Cr3VLi4O8 in C2 by PBE+U → lattice parameter a 10.32 Å, unit-cell parameter b 5.914 Å, c 5.132 Å, lattice angle β of the conventional cell 109.2 degrees
Zn2SnGeO6 in R3 by MACE-MPA-0 (machine-learned potential) → K_0 148 GPa
HfRuMoN3 in I4mm, at 4 GPa by SevenNet-0 (machine-learned potential) (remark: doubtful: it relaxed to a cell whose proportions differ from the given one's by over 8%) → cell volume per atom 11 Å³/atom
TaScGe4 in F222 by PET-OMat-S (machine-learned potential) → cell volume per atom 17 Å³/atom
C14 Laves phase Fe2Nb in P63/mmc, (0001) plane strained biaxially by -1.5% by TPSS (remark: doubtful) → magnetization M 0.1 μB/atom
Al2YLaO6 in R32, (0001) plane strained biaxially by -1.5% by SevenNet-0 (machine-learned potential) → cell volume per atom 11 Å³/atom
WSTe in R3m, under an applied pressure of 4 GPa by PBE0 → calculated band-gap energy 1.4 eV
Ge2SbGaTe5 in P3m1 by LDA (VWN) (remark: doubtful: the k-mesh, or the interpolation on it, may be too coarse) → density of states within about 0.2 eV of the Fermi energy 0.305 states/eV per atom